compound, symmetry, system, functional, result
LiPd2Sn, Fm-3m, -, PET-OMat-S (machine-learned potential), heat of formation -0.66 eV/atom
Hf3ZrO8, P-42m, -, B3LYP, theoretical band gap 6.40 eV
L12 Au3Cu, -, "+2% uniaxial strain along [001], other dimensions held", DFT-LDA, average electron speed at the Fermi level 8.252 10⁵ m/s; strain energy Es 3.967 meV atom⁻¹; tension-positive uniaxial stress 4.134 GPa
Sn3C2Ge, P63mc, -0.75% biaxial strain in the (0001) plane, r²SCAN, "near-Fermi-level density of states (DOS, window half-width ≈ 0.4 eV) 0.194 states/eV per atom; strain energy Es 1.461 meV atom⁻¹; average of the two in-plane principal stresses (tension taken as positive) -1.484 GPa"